Computed values

Q: What does hybrid DFT (HSE06) give for Ru$_3$Cu$_2$Al$_5$ in P2/m, #10?
A: The volume is 13.1 Å³ per atom.

Q: What does DFT (r2SCAN) give for HfCuPtPd in Pmmm, #47?
A: The density is 14.59 g/cm³, the mean distance to the nearest neighbour is 2.772 Å, the lattice constant a is 3.832 Å, the lattice constant b is 4.005 Å, the lattice constant c is 4.030 Å and the mean distance from the Cu site to its 12 nearest neighbours is 2.798 Å.

Q: What does DFT (PBEsol) give for AcLuS$_3$ in Cmcm, #63?
A: The formation energy is -2.19 eV per atom.

Q: What does optB86b-vdW give for WCu$_6$Sn in P4/mmm, #123 (remark: doubtful: it includes the strain energy of another functional's geometry)?
A: The formation energy is 0.24 eV per atom.